At the DFT (r2SCAN) level, HLaOSe (P21/m) shows an E_f of -2.2 eV per atom. At the DFT (r2SCAN) level, AgAu2PtSc4 (R-3m) shows an unscreened Drude ħω_p of 4.95 eV, a smallest principal value of unscreened ħω_p of 4.43 eV, a lowest bulk plasmon energy of 11.80 eV, a Q_LSP (−ε′/ε″) at 633 nm of 0.59, a solar absorptivity of the opaque material of 40 % and a fraction of daylight transmitted by a 10-nm-thick film of 54 %. At the DFT (r2SCAN) level, AgGa5Zn6 (Pmmm) shows a real part of the relative permittivity at 633 nm of -28 and an ε2 at 633 nm of 32. At the r2SCAN+rVV10 level, CuSiF6·4H2O (P21/c) shows a Pugh ratio (K/G) of 2.28, a speed of sound (longitudinal) of 3.90 km s⁻¹, a transverse wave speed cT of 2.05 km s⁻¹, an average sound speed v_avg of 2.29 km s⁻¹, a characteristic Debye temperature Θ of 334 K and a theoretical minimum κL of 1.1 W/mK. At the DFT (r2SCAN) level, InZn2Zr2 (Cmmm) shows a volume of 19 Å³ per atom. At the DFT (r2SCAN) level, AlCa6N5 (P63/mcm) shows an average QTAIM atomic volume of Ca of 13.8 Å3, an average QTAIM atomic volume of Al of 6.4 Å3 and an average QTAIM atomic volume of N of 23.6 Å3. According to DFT (r2SCAN), LaPd2O4 (I41/a) has a Curie–Weiss temperature of 55 K. According to DFT (r2SCAN), KAg2SbS3 (P-1) has a computed direct gap Eg,dir with spin-orbit coupling included of 1.99 eV. According to DFT (r2SCAN), C2FeY (Amm2) has an average QTAIM charge of Y of 1.85 e, an average QTAIM charge of Fe of 0.39 e and an average QTAIM charge of C of -1.12 e. At the r2SCAN+rVV10 level, Br2Cs5SbSe4 (Amm2) shows an E above hull of 75 meV per atom, a cohesive energy per atom of 3.04 eV per atom, a D_calc of 3.92 g/cm3 and an E_form (SOC) of -1.334 eV per atom. At the DFT (r2SCAN) level, Cl7Cr2Tl3 (I4/mmm) shows a magnetic Curie temperature of 388 K, a TMF of 703 K, a Curie–Weiss temperature of 703 K and a total magnon bandwidth W_mag of 177 meV. According to DFT (r2SCAN), NaLi2Bi (Fm-3m) has a dNN(Li–Bi) of 3.01 angstrom and a dNN(Na–Li) of 3.01 angstrom. According to hybrid DFT (HSE06), Ce2HfN5Ti (Cmc21) has a computed band-gap energy of 0.2 eV. According to r2SCAN+rVV10, As2Br2ClHg6 (P-1) has an average QTAIM charge of Hg of 0.25 e, an average QTAIM charge of As of 0.00 e, an average QTAIM charge of Br of -0.45 e and an average QTAIM charge of Cl of -0.61 e. At the r2SCAN+rVV10 level, C22H20CoN6O10 (P-1) shows a dNN(Co–N) of 2.08 angstrom. At the r2SCAN+rVV10 shifted to the HSE06 gap level, AgCd2GaSe4 (I-42m) shows a computed absorption onset relative to the band gap of 0.12 eV, a lowest photon energy with direct absorption coefficient α_dir ≥ 10 μm⁻¹ of 2.85 eV, an α at 589 nm (direct transitions only) of 5.3 per μm and an ideal solar cell efficiency η (thickness L = 0.5 μm, direct absorption) of 28.9 %. According to DFT (r2SCAN), GeS3Se2Y6 (C2/m) has a plasma frequency ωp of 4.16 eV, an rms band velocity at the Fermi level of 6.43 ×10⁵ m/s, a ρ0λ product of 19.2 ×10⁻¹⁶ Ω m², a lowest Drude plasma frequency of 4.05 eV, a largest intraband plasma frequency of 4.27 eV and a ρ × λ (best axis) of 18.6 ×10⁻¹⁶ Ω m². At the r2SCAN shifted to the HSE06 gap level, Al2CaS2Se2 (Cccm) shows a long-wavelength refractive index of 2.23, an ε_inf of 4.96, an optical constant n at 589 nm of 2.31, an optical birefringence (λ → ∞) of 0.118, a refractive-index anisotropy at 589 nm of 0.134 and a V-number of 21. At the DFT (r2SCAN) level, CeOs2Si2 (I4/mmm) shows a DOS at the Fermi level of 0.82 per eV per atom. At the DFT (r2SCAN) level, O8SrTiV2 (C2/m) shows a principal component of the electric field gradient at the strontium site of -7.91 ×10²¹ V/m², a ηQ(Sr) of 0.61, a magnitude of the Sr quadrupole coupling constant of 58.4 MHz, a position of the highest-frequency peak in the strontium NQR spectrum of 9.43 MHz, a principal component of the electric field gradient at the titanium site of -2.18 ×10²¹ V/m² and a ηQ(Ti) of 0.30. According to r2SCAN+rVV10, Ba6PdIn (C2/m) has an average QTAIM charge of Ba of 0.63 e, an average QTAIM charge of Pd of -1.77 e and an average QTAIM charge of In of -2.04 e. At the r2SCAN+rVV10 level, NpS5Tl5 (P-1) shows a mh* (12° from a*) of 0.72 m_0, a hole effective mass mh* at 10° to the [011] axis of 2.5 m_0 and a hole effective mass mh* at 11° to the [01−1] axis of 3.3 m_0. At the DFT (r2SCAN) level, SiSn2Ta5 (I4/mcm) shows a plasma frequency ωp of 3.15 eV, an rms band velocity at the Fermi level of 4.08 ×10⁵ m/s, a ρ0λ product of 21.7 ×10⁻¹⁶ Ω m², a lowest Drude plasma frequency of 2.75 eV, a largest intraband plasma frequency of 3.83 eV and a ρ × λ (best axis) of 16.1 ×10⁻¹⁶ Ω m². At the hybrid DFT (HSE06) level, NiCmO3 (Pnma) shows a computed band gap in one spin channel of 4.06 eV.